DFT results

compound; space group; case; method; result
Li₄SnS₄ (lithium orthothiostannate); I222, no. 23; (001)-oriented surface; HSE06, with the vacuum from r²SCAN+rVV10; "HSE06 ionisation potential (IP) 5.08 eV; E_vac − EC (HSE06) 2.39 eV"
ThOS (thorium oxysulfide); P4/nmm, no. 129; (100)-oriented surface; HSE06, with the vacuum from r²SCAN+rVV10; "HSE06 ionisation potential (IP) 5.04 eV; E_vac − EC (HSE06) 3.03 eV"
Bi2ThO4S; R-3m; (0001) surface, against: water; HSE06, with the vacuum from r²SCAN+rVV10; "HSE06 ionisation potential (IP) 6.88 eV; E_vac − EC (HSE06) 3.83 eV"
(010) Tl₂Cu₂SiS₄ surface; Ccce, no. 68; -; HSE06, with the vacuum from r²SCAN+rVV10; "HSE06 ionisation potential (IP) 4.09 eV; EA (HSE06, most stable surface) 2.38 eV"
Cu₄ZrS₄ (copper zirconium sulfide); I4̄2m, no. 121; (001)-oriented surface; HSE06, with the vacuum from r²SCAN+rVV10; "HSE06 ionisation potential (IP) 7.02 eV; EA (HSE06, most stable surface) 4.24 eV"
(110) double perovskite Ba₂CdTeO₆ surface; -; against: water; HSE06, with the vacuum from r²SCAN+rVV10; "HSE06 ionisation potential (IP) 7.10 eV; E_vac − EC (HSE06) 4.12 eV"
(110) sulvanite-type copper tantalum telluride surface; -; -; HSE06, with the vacuum from r²SCAN+rVV10; "HSE06 ionisation potential (IP) 4.85 eV; EA (HSE06, most stable surface) 3.12 eV"
Ag₂WSe₄ (silver tungsten selenide); I4̄2m, no. 121; (001)-oriented surface; HSE06, with the vacuum from r²SCAN+rVV10; "HSE06 ionisation potential (IP) 5.65 eV; EA (HSE06, most stable surface) 4.14 eV"
LiYF4; I41/a; (112) surface, against: GaAs; HSE06, with the vacuum from r²SCAN+rVV10; "HSE06 ionisation potential (IP) 10.59 eV; E_vac − EC (HSE06) 0.19 eV"
Ga₂SnS₅ (gallium tin sulfide); Imm2, no. 44; (010)-oriented surface; HSE06, with the vacuum from r²SCAN+rVV10; "HSE06 ionisation potential (IP) 6.14 eV; E_vac − EC (HSE06) 3.72 eV"
CuAlP2S6; P-3; (0001) surface; HSE06, with the vacuum from r²SCAN+rVV10; "HSE06 ionisation potential (IP) 6.98 eV; EA (HSE06, most stable surface) 3.79 eV"
NaCaBiCl₆ (sodium calcium bismuth chloride); P312, no. 149; (21̄1̄2)-oriented surface, against: GaAs; HSE06, with the vacuum from r²SCAN+rVV10; "HSE06 ionisation potential (IP) 7.87 eV; E_vac − EC (HSE06) 3.14 eV"
(001) Sb₂Te₅O₁₆F₈ surface; P1̄, no. 2; -; HSE06, with the vacuum from r²SCAN+rVV10; "HSE06 ionisation potential (IP) 11.40 eV; EA (HSE06, most stable surface) 7.99 eV"
Cu2Al2SeS3; Pm; (100) surface; HSE06, with the vacuum from r²SCAN+rVV10; "HSE06 ionisation potential (IP) 5.75 eV; EA (HSE06, most stable surface) 2.98 eV"
(010) LiSbO₂ surface; C2/c, no. 15; -; HSE06, with the vacuum from r²SCAN+rVV10; "HSE06 ionisation potential (IP) 5.58 eV; EA (HSE06, most stable surface) 2.81 eV"
Pb2HfO6; Pbcn; (100) surface; HSE06, with the vacuum from r²SCAN+rVV10; "HSE06 ionisation potential (IP) 9.16 eV; E_vac − EC (HSE06) 6.80 eV"